- TaHfN in P4/nmm, No. 129: PBE elastic stiffness constant C33 274.4 GPa, elastic stiffness constant C44 52.95 GPa, VRH Poisson's ratio 0.332, polycrystalline longitudinal sound velocity 4.698 km/s, transverse sound velocity vt of the polycrystalline aggregate 2.355 km/s, Debye temperature from elastic constants 321.6 K
- HfTiZr2O8 in I-42m, +2.25% biaxial strain in the (001) plane: LDA theoretical bandgap 3.28 eV